{"formula": "bare Mo(110) versus amorphous Si3N4 with 4.3 NH2 and 4.3 NH per nm²", "case": "initial uptake of bis(tert-butylimido)bis(dimethylamido)molybdenum after the inhibitor aniline (100 Pa; a full layer wherever it stays), precursor at 10 Pa", "xc": "transition-state theory on r2SCAN+rVV10 (no better than guessing on published processes)", "remark": "this method missed its lab check on sticking probabilities; first steps on ideal surfaces, not a film's selectivity; one patch of a glass that a learned potential made; the slab has a lower form; this approach missed its lab check on selectivity; uptake on Mo(110) is rough", "orders of magnitude by which uptake on Mo(110) is faster than on Si3N4 at 150 °C": -12.8, "orders of magnitude by which uptake on Mo(110) is faster than on Si3N4 at 250 °C": -10.6, "orders of magnitude by which uptake on Mo(110) is faster than on Si3N4 at 350 °C": -9.1}